Compound & Symmetry & Case & Method & Result & expt. \\
\hline
TaPtAl & F-43m & - & PBEsol on HSE06 bands with spin–orbit coupling & electron mobility (directional average, 300 K) 1028 cm2/V·s; electron mobility μ_e in the loading direction at T = 300 K 1028 cm2/V·s; mean transverse electron mobility (⊥ to the loading axis, 300 K) 1028 cm2/V·s; μ_h (300 K, directional average) 272.1 cm2/V·s; 300 K mobility of holes in the loading direction 272.1 cm2/V·s; average μ_h normal to the stress axis at 300 K 272.1 cm2/V·s & - \\
CaAl2As2 & R-3m & - & PBEsol on HSE06 bands with spin–orbit coupling & electron mobility (directional average, 300 K) 139.2 cm2/V·s; electron mobility (⊥ c, 300 K) 184.2 cm2/V·s; mobility of electrons parallel to the c axis at T = 300 K 49.34 cm2/V·s; μ_h (300 K, directional average) 449.0 cm2/V·s; mobility of holes parallel to the basal plane at T = 300 K 246.6 cm2/V·s; hole mobility along the c axis at 300 K 853.7 cm2/V·s & - \\
AlBN2 & Pmc2_1 & biaxial ε_∥ = +1%, (001) plane & PBEsol on HSE06 bands with spin–orbit coupling & electron mobility (directional average, 300 K) 88.83 cm2/V·s; 300 K electron mobility averaged within the strain plane 118.0 cm2/V·s; μ_e,⊥(300 K) along the strain-plane normal 30.58 cm2/V·s; μ_h (300 K, directional average) 45.46 cm2/V·s; mean in-plane hole mobility at 300 K (plane of strain) 57.66 cm2/V·s; μ_h (300 K, perpendicular to the strained plane) 21.05 cm2/V·s & - \\
ordered Mg0.5Zn0.5O & Cmmm & - & PBEsol on HSE06 bands with spin–orbit coupling & electron mobility (directional average, 300 K) 273.0 cm2/V·s; 300 K electron mobility averaged within the strain plane 263.8 cm2/V·s; μ_e,⊥(300 K) along the strain-plane normal 291.6 cm2/V·s & - \\
Sc3InN4 & Pmmm & +1.2% biaxial strain in the (010) plane & PBEsol on HSE06 bands with spin–orbit coupling & electron mobility (directional average, 300 K) 323.1 cm2/V·s; 300 K electron mobility averaged within the strain plane 436.8 cm2/V·s; μ_e,⊥(300 K) along the strain-plane normal 95.75 cm2/V·s; μ_h (300 K, directional average) 148.1 cm2/V·s; mean in-plane hole mobility at 300 K (plane of strain) 123.3 cm2/V·s & - \\
ordered Mg0.75Zn0.25O & Pmmm & -3% strain applied along the [010] axis & PBEsol on HSE06 bands with spin–orbit coupling & electron mobility (directional average, 300 K) 208.9 cm2/V·s; electron mobility μ_e in the loading direction at T = 300 K 216.2 cm2/V·s; mean transverse electron mobility (⊥ to the loading axis, 300 K) 205.2 cm2/V·s & - \\
chalcopyrite ZnSnN2 & I-42d & - & PBEsol on HSE06 bands with spin–orbit coupling & electron mobility (directional average, 300 K) 2404 cm2/V·s; electron mobility (⊥ c, 300 K) 2394 cm2/V·s; mobility of electrons parallel to the c axis at T = 300 K 2425 cm2/V·s; electron mobility μ_e in the loading direction at T = 300 K 2425 cm2/V·s; mean transverse electron mobility (⊥ to the loading axis, 300 K) 2394 cm2/V·s; μ_h (300 K, directional average) 65.32 cm2/V·s & ZnSnN2 (amorphous): electron mobility = 1.22 cm²/(V s) (nanostructure, film, 8.1e+18 carriers per cm³, Hall mobility, n-type, annealed at 450 °C, X-ray amorphous, nanocrystalline, Hall effect); ZnSnN2 (phase not stated): electron mobility = 0.998 cm²/(V s) (film, nanostructure, 5.5e+17 carriers per cm³, nanocrystalline, annealed at 300 C in Ar), electron mobility = 10 cm²/(V s) (highest obtained, unintentionally n-type, defective film on yttria-stabilized zirconia) \\
half-Heusler ZrIrSb & - & - & PBEsol on HSE06 bands with spin–orbit coupling & electron mobility (directional average, 300 K) 89.52 cm2/V·s; μ_h (300 K, directional average) 180.9 cm2/V·s & - \\
NbOsSb & F-43m & - & PBEsol on HSE06 bands with spin–orbit coupling & electron mobility (directional average, 300 K) 370.4 cm2/V·s; μ_h (300 K, directional average) 122.6 cm2/V·s & - \\
HfSnO4 & Cmmm & biaxial ε_∥ = +0.5%, (001) plane & PBEsol on HSE06 bands with spin–orbit coupling & electron mobility (directional average, 300 K) 190.1 cm2/V·s; 300 K electron mobility averaged within the strain plane 178.0 cm2/V·s; μ_e,⊥(300 K) along the strain-plane normal 214.3 cm2/V·s & - \\
NaHf2N3 & P-3m1 & - & PBEsol on HSE06 bands with spin–orbit coupling & electron mobility (directional average, 300 K) 64.65 cm2/V·s; electron mobility (⊥ c, 300 K) 68.25 cm2/V·s; mobility of electrons parallel to the c axis at T = 300 K 57.46 cm2/V·s; μ_h (300 K, directional average) 74.90 cm2/V·s; mobility of holes parallel to the basal plane at T = 300 K 110.1 cm2/V·s; hole mobility along the c axis at 300 K 4.565 cm2/V·s & - \\
MgZrN2 & R-3m & biaxial ε_∥ = +2%, (0001) plane & PBEsol on HSE06 bands with spin–orbit coupling & electron mobility (directional average, 300 K) 240.2 cm2/V·s; 300 K electron mobility averaged within the strain plane 241.7 cm2/V·s; μ_e,⊥(300 K) along the strain-plane normal 237.2 cm2/V·s; μ_h (300 K, directional average) 47.01 cm2/V·s; mean in-plane hole mobility at 300 K (plane of strain) 28.00 cm2/V·s; μ_h (300 K, perpendicular to the strained plane) 85.02 cm2/V·s & - \\